When nitrogen incorporated on the phosphorus sublattice (N<sub>P</sub>) in GaAl<sub>3</sub>P<sub>4</sub> [P-43m] (alloy with an ordered atomic arrangement) is calculated with r2SCAN with HSE06 band edges, the only stable charge state is 0.00 e.
We ran r2SCAN with HSE06 band edges on a potassium interstitial (K<sub>i</sub>) in silicon carbodiimide nitride [Aea2] (remark: a lower state may be missing; the carriers may be the host's own; a further charge may be stable) and found that its only stable charge state is 1 e.
We ran HSE06 hybrid DFT on Ga on Al's site in InAl3P4 [P-43m] (an ordered alloy) and found that its only stable charge state is 0.00 e.
We ran DD-RSH-CAM on manganese incorporated on the zinc sublattice (Mn<sub>Zn</sub>) in MgZn<sub>7</sub>Se<sub>8</sub> [F-43m] (ordered alloy, Wyckoff position 4b, coordinated by 4 Se at an average distance of 2.47 Å) (remark: this method missed its lab check) and found that its only stable charge state is 0.00 e.
We ran r2SCAN+rVV10 with HSE06 band edges on O on Te's site in Bi3SbTe6 [R-3m] (an ordered alloy, on the 6c site with 3 Bi neighbours at a mean 3.07 Å) (remark: a lower state may be missing; this method missed its lab check) and found that its only stable charge state is 0.00 e.
We ran r2SCAN+rVV10 with HSE06 band edges on Cd on Pb's site in rock-salt PbSe [Fm-3m] (remark: this method missed its lab check) and found that its only stable charge state is 0.00 e.
When Y on In's site in InAlP2 [P-4m2] is calculated with HSE06 hybrid DFT, the only stable charge state is 0.00 e.
When a sodium interstitial (Na<sub>i</sub>) in Ge<sub>4</sub>SeS<sub>3</sub> [P-1] (alloy with an ordered atomic arrangement) is calculated with HSE06 hybrid DFT (remark: the carriers may be the host's own; a lower state may be missing; a further charge may be stable; this method missed its lab check), the only stable charge state is 1 e.
We ran HSE06 hybrid DFT on In on Al's site in GaAlSb2 [P-4m2] (an ordered alloy) and found that its only stable charge state is 0.00 e.